Simulation summary

formula  symmetry  system  method  remark  result
an O vacancy with added Cl near the interface of amorphous Al2O3 on bixbyite In2O3(001)  -  7.3 Å into the bixbyite In2O3 from interface 1  HISS  one site in one model; shallow levels aren't counted  charge state stable throughout the bixbyite In₂O₃ bandgap 1 e
a free-standing (010) film of 6 cation layers cut from antipolar orthorhombic (Pbca) HfO2  -  indexed on a 10.0 × 5.2 × 5.0 Å cell, with 2 H2O taken up on each face per 50 Å² cell  r2SCAN+rVV10  the same calculation in HSE06 missed its lab check; sensitive to the arrangement of H; the k-mesh can miss a band edge  E_vac − E_VBM(bulk) averaged over both surfaces 7.21 eV
reaction Rh(Me-amd)(CO)2* → Rh(Me-amd)(CO)* + CO* on Si-terminated MnP-type RhSi(011) (axes b < a < c)  -  Me-amd: N,N'-dimethylacetamidinate  rev-vdW-DF2  this method puts whole depositions too far uphill  ΔE of reaction with adsorbates at infinite separation -0.14 eV
nickel monoaluminide  Pm3̄m  freestanding 1.29 nm (100) film, ordered array of 6.1 hydrogen adatoms per nm² on the upper face of 9 atomic layers ending in aluminum on both sides  r2SCAN  not checked against measurements  surface binding energy per adsorbed H atom with respect to ½ H₂ (negative if favourable, not ZPE-corrected) -0.39 eV
MoO₂I(ads) → MoO₂(ads) + I(ads) on Si-terminated tetragonal MoSi₂(112)  -  -  r2SCAN+rVV10//rev-vdW-DF2  this method puts whole depositions too far uphill; the surface itself rearranges  ΔE of reaction with adsorbates at infinite separation -0.21 eV
chlorine incorporated in place of oxygen in an amorphous In-Zn-O network (In-to-Zn ratio of 5 to 1)  -  at an O site with original In–O bond lengths of 2.04, 2.11 and 2.15 Å  HSE06 (relaxed in HSE06)  a learned potential made the glass; not checked against measurements; one site in one model  energy change on filling the oxygen vacancy from ½Cl₂ (charge 0 before and +1 after, Fermi level at the conduction band edge, negative if favourable) -2.24 eV; energy change on filling the oxygen vacancy from ½Cl₂ (charge +2 before and +1 after, Fermi level at the conduction band edge, negative if favourable) -1.75 eV
clean InP(110) surface with an adsorbed Al_3 cluster  -  lowest-energy flat-lying configuration  r2SCAN+rVV10  may include a change of the surface itself; the flat form isn't level  min. d(Al–Al), intracluster 2.85 angstrom; nearest-neighbor distance to a surface P atom 2.31 angstrom; net Bader charge of the cluster 3.41 e; net spin magnetisation of the cluster by Hirshfeld partitioning 0.6 μ_B; energy to detach the cluster from the support with its shape held frozen (positive if bound) 5.16 eV
rearranged form of amorphous Al2O3 with F, after adsorbing 3.6 HF per nm²  -  reaction HF(g) → HF(surface, split or whole), 1.11 nm² cell  RPBE//r2SCAN+rVV10  not checked against measurements; a rebuilt layer, which a real surface needn't reach; one patch of a glass that a learned potential made  coverage-averaged reaction energy, 0 → this coverage -0.89 eV; mean energy change of the reaction on going from 1.8 nm⁻² to this coverage -0.73 eV
surface step H₂O* + F* → HF* + OH* on the (211) face of rhodium  -  -  rev-vdW-DF2  the saddle is mainly another motion than the bond's breaking  transition-state O–H bond length for the bond being broken 1.05 angstrom; length of the forming H-F bond in the transition state 1.40 angstrom; modulus of the imaginary harmonic frequency of the transition structure on a rigid slab 75 cm-1; transition-state net Bader charge of the adsorbate -0.59 e; ZPE correction to E_a,fwd 0.00 eV
N2 adsorbed on amorphous SiO2 with 4.1 OH per nm²  -  coverage 0.69 per nm², intact  RPBE-D3//r2SCAN+rVV10  the same calculation in r2SCAN+rVV10 missed its lab check; one small patch, and a learned potential made the glass; the surface is metastable, as it has a lower form  E_ad (negative values indicate attraction to the surface) -0.23 eV
a-InGaZnO (In:Ga:Zn = 4:2:3)  -  O atom (bonded to 1 In, 2 Ga and 1 Zn; 3.94 Å from the defect) at interstitial H (charge +1; as a hydroxyl; nearest metals In at 2.7 Å, Ga at 2.7 Å, In at 2.8 Å, In at 2.8 Å and Ga at 3.2 Å)  HSE06 on r2SCAN geometries  such values missed their lab check; a learned potential made the glass  ¹⁷O quadrupolar coupling constant C_Q 3.35 MHz
the aqueous oxidation of the Si-C bond of Si(OH)3-CH3 (a cluster model of a low-k organosilicate) by H2SO5  -  3 further explicit waters, etchant at 1 mol/L, its parts already together, multistep oxidation  ωB97M-V/SMD//B3LYP-D4  this method missed its lab check; the change with temperature is unreliable; probably too high, as this functional overestimates saddles with a long O-O bond  overall free-energy barrier ΔG‡ (80 °C, largest climb from the reactants or any earlier minimum) 173.7 kJ mol⁻¹; log10 of the pseudo-first-order Eyring rate constant per bond in s⁻¹ at 80 °C and 1 mol/L preassociated etchant -12.8; overall free-energy barrier ΔG‡ (130 °C, largest climb from the reactants or any earlier minimum) 184.5 kJ mol⁻¹; log10 of the pseudo-first-order Eyring rate constant per bond in s⁻¹ at 130 °C and 1 mol/L preassociated etchant -11.0